| compound | symmetry | case | theory | plasma energy of the free electrons [eV] |
|---|---|---|---|---|
| Al₃ZnPd₄ | R3 | - | r2SCAN, from the optical spectrum | 5.64 |
| Ti₆Ge₂N₉ | P-3m1 | - | r2SCAN, from the optical spectrum | 3.92 |
| Mg₂CuSe₆ | P2₁/c | - | r2SCAN+rVV10, from the optical spectrum | 2.07 |
| Ca9Pd | Cmcm | - | r2SCAN, from the optical spectrum | 2.73 |
| Li4Cu8GeSi3 | Pm-3m | - | r2SCAN, from the optical spectrum | 7.36 |
| Al₉In₆Ca₅ | R-3m | - | r2SCAN, from the optical spectrum | 5.08 |
| PbTlK | P4/nmm | - | r2SCAN, from the optical spectrum | 3.34 |
| Zr₂₄CrAl₃N₃₂ | P-3m1 | - | r2SCAN, from the optical spectrum | 2.28 |
| Au₄NaK | F-43m | - | r2SCAN, from the optical spectrum | 5.30 |
| molybdenum monoboride | I4₁/amd | wavelength: 1240, thickness: 10 | r2SCAN, from the optical spectrum | 5.55 |
| iridium oxide | P4₂/mnm | - | r2SCAN, from the optical spectrum | 3.91 |
| CaLu3CO3 | Pmmm | - | r2SCAN, from the optical spectrum | 4.29 |